Simulation summary

1. polar orthorhombic HfO₂ (Pca2₁), complex of a substitutional Si impurity at the Hf site and a substitutional Y impurity at the Hf site: r²SCAN metastable transition level above valence band (-1/-2) 4.40 eV, metastable transition level above valence band (-2/-3) 4.49 eV